* Nb4AlN5 in C2/m, -3% biaxial strain in the (100) plane: DFT (PBE) volume 10.1 Å³/atom
* Na4SeSO8 in F222, -2.4% uniaxial strain along [100]: PET-OMat-S (machine-learned potential) energy relative to the unstrained cell 1.434 meV/atom, uniaxial stress, positive in tension -1.458 GPa
* Tl2NiSnTe4 in #121: r2SCAN meta-GGA (remark: doubtful: it relaxed to a cell whose proportions differ from the given one's by over 8%) volume 32.5 Å³/atom
* Pb2TeS in #166: r2SCAN meta-GGA volume 30.5 Å³/atom